Simulation summary

Formula, System, Theory, Remark, Result
cubic BN (F-43m) with Se on 1.56% of the N sites (1.3×10²¹ cm⁻³), "periodic array of neutral dopants, at the undoped r2SCAN lattice, no spin-orbit coupling", LAK on r²SCAN geometries, the same calculation in HSE06 missed its lab check, Fermi energy measured from the top of the valence band 5.716 eV; optical m* for n-type carriers 0.433 m₀; unscreened free-carrier plasma energy 2.06 eV
Si3Ge (space group P-4m2) in which Te replaces 3.12% of the Ge atoms (3.8×10²⁰ cm⁻³), "ordered alloy, periodic array of neutral dopants, at the undoped r2SCAN lattice, no spin-orbit coupling", r²SCAN, the same calculation in HSE06 missed its lab check; the sampled k-points may miss some valleys, Fermi energy measured from the top of the valence band 0.837 eV